ωB97M-V/C-PCM//B3LYP-D4 run on acid hydrolysis of the Ge–O bond in Ge(OH)3-OSiH3 (a cluster model of SiGe oxide) with aqueous H3O⁺, +1 explicit H2O, [etchant] = 1 M, associative route (remark: this method missed its lab check; with so few waters the barrier may be far off) finished: Gibbs energy barrier at 25 °C (largest rise from the reactants or any minimum reached first) = 54.4 kJ/mol, log10 of the Eyring rate per bond in s⁻¹ (25 °C, 1 mol/L of etchant) = 3.3
rev-vdW-DF2//r2SCAN+rVV10 run on hydroxylated α-cristobalite SiO2(101) with 4.9 single silanols per nm², reaction O-VCl3* + H2O → O-VCl2(OH)* + HCl (co-reactant's ligand exchange; following O-H* + VCl4 → O-VCl3* + HCl; the grafted V is bonded to one O and one OH of the surface), surface cell area 1.63 nm² (remark: r2SCAN+rVV10 missed its lab check on barriers) finished: activation barrier (from the adsorbed state) = 0.67 eV, transition-state energy (relative to the separated reactants) = -0.29 eV, reverse barrier (from the adsorbed products) = 0.13 eV, overall barrier (largest rise from any state to a later one, desorption included) = 1.00 eV
r2SCAN with HSE06 band edges run on trigonal LN, Fe-for-Li substitution (remark: a further charge may be stable; this method missed its lab check) finished: lowest stable charge = -1 e
PBEsol ΔSCF on r2SCAN+rVV10 geometries run on bare W(110), surface W atom (bonded to 10 W, and to C and O of the adsorbate; 0.1 Å above the adsorbate-free surface's top heavy atom; one of 6 alike) beside the adsorbed product of the step CCTBA → CO* + C11H10Co2O5* (CCTBA dissociates at its Co-C bond), coverage 0.88 per nm² (remark: its lab check passed, but had no case like this; the product may have lower forms) finished: core-level W 4f7/2 binding energy (from the Fermi level, calibrated to one measured line) = 31.32 eV, core-level W 4f7/2 binding-energy shift (relative to the substrate's own line) = -0.07 eV
r2SCAN+rVV10 run on hydroxylated α-Al2O3(0001) surface with 15.3 bridging OH groups per nm², band of the antisymmetric Al-C stretch of CH3 bonded to Al (mixed with the rock of CH3 bonded to Al; the higher in wavenumber of 2 such; 2 modes per cell) at the reacting site after the step O-SiMe3* + Al2Me6 → O-Al2Me5* + SiMe4 (earlier: SiMe3(NMe2) binds at O-H and loses NMe2 as HNMe2), 1.4 nm² supercell (remark: such values missed their lab check in r2SCAN+rVV10; the product may have lower forms) finished: harmonic wavenumber (intensity-weighted mean) = 646 cm-1
rev-vdW-DF2 run on solid Os(C6H8)(C6H6) (C6H8 has SMILES C1=CCCC=C1), molecular crystal (space group P212121, 4 formula units/primitive cell), hypothetical packing transplanted from the Ru analogue (remark: this method missed its lab check on differences between like compounds; melting and decomposition are ignored; this method overstates metal-organics' vapor pressures, on average over tenfold; this functional's sublimation energies depend on the pseudopotentials) finished: log10 of the vapor pressure in Pa (25 °C) = -1.2, log10 of the vapor pressure in Pa (50 °C) = 0.1, log10 of the vapor pressure in Pa (100 °C) = 2.2, log10 of the vapor pressure in Pa (150 °C) = 3.8, sublimation temperature at a vapor pressure of 1 Torr = 371 K
r2SCAN on HSE06 geometries run on gallium(III) phosphide (GaP), As-for-Ga substitution, charge -1, spin 1/2, about C3v symmetry, nucleus: As with 3 P at 2.40 to 2.42 Å, part of the defect and with the most spin (remark: the isotropic part lacks core polarization; in a test radical the isotropic part was over 25% off the all-electron value) finished: isotropic ⁷⁵As hyperfine coupling a = 1473 MHz, axial ⁷⁵As hyperfine coupling b (A∥ = a + 2b) = 113 MHz
r2SCAN molecular dynamics run on tungsten diselenide (WSe2), primary knock-on tungsten atom, 2H polytype (6 Se neighbours), 150-atom box at 0 K on the r2SCAN+rVV10 lattice, knock-on velocity parallel to [0.69 0.31 -1 -0.51], 31° from head-on at a bonded neighbour, clearing the Se atom 2.2 Å ahead by 1.3 Å finished: farthest excursion of the struck atom (after a recoil of 6.91 eV) = 0.85 Å, farthest excursion of the struck atom (after a recoil of 11.9 eV) = 1.81 Å, farthest excursion of the struck atom (after a recoil of 14.3 eV) = 2.04 Å, farthest excursion of the struck atom (after a recoil of 17.2 eV) = 2.32 Å, farthest excursion of the struck atom (after a recoil of 20.6 eV) = 2.77 Å, farthest excursion of the struck atom (after a recoil of 24.8 eV) = 4.03 Å
optB88-vdW//rev-vdW-DF2 run on the reaction Hf(CpH)(NH2)Cl* → Hf(NH2)Cl* + CpH* on Hf/N-terminated HfN(100) (remark: this method puts whole depositions too far uphill) finished: reaction energy (each species adsorbed separately) = 0.33 eV
detailed balance with unit sticking on r2SCAN+rVV10//rev-vdW-DF2 run on Rh(C2H4)2Cp adsorbed on Rh(100) (remark: the same calculation in rev-vdW-DF2 missed its lab check on binding energies; an adsorbate's ring lies on the surface, and has nearly left its metal; some starts fell apart, so it may be short-lived) finished: log10 of the desorption rate constant in s⁻¹ (200 °C) = -26.1, log10 of the desorption rate constant in s⁻¹ (300 °C) = -18.4, log10 of the desorption rate constant in s⁻¹ (400 °C) = -13.0
LAK on r2SCAN geometries run on gallium zinc oxide (amorphous, 5 Ga per 1 Zn), O atom (bonded to 3 Ga; 3.80 Å from the defect) at an O vacancy with one H 3.9 Å away (charge -1; as H on metal; the missing O was bonded to 2 Ga and 2 Zn; the metals nearest to the vacant site are Ga at 1.4 Å, Ga at 1.7 Å, Ga at 2.1 Å, Ga at 3.0 Å and Ga at 3.6 Å) (remark: such values missed their lab check; a learned potential made the glass; metals trap two of the electrons) finished: quadrupole coupling C_Q of ¹⁷O = 5.56 MHz
rev-vdW-DF2 run on MoS2 multilayer of 6 layers in AbA CaC AbA CaC AbA BcB order, anion positions in capital letters, lowest atomic plane first (remark: not checked against measurements) finished: spacing between the facing atomic planes of layers 1 and 2 (from the bottom) = 3.017 Å, spacing between the facing atomic planes of layers 2 and 3 (from the bottom) = 3.016 Å, spacing between the facing atomic planes of layers 3 and 4 (from the bottom) = 3.015 Å, spacing between the facing atomic planes of layers 4 and 5 (from the bottom) = 3.016 Å, spacing between the facing atomic planes of layers 5 and 6 (from the bottom) = 3.016 Å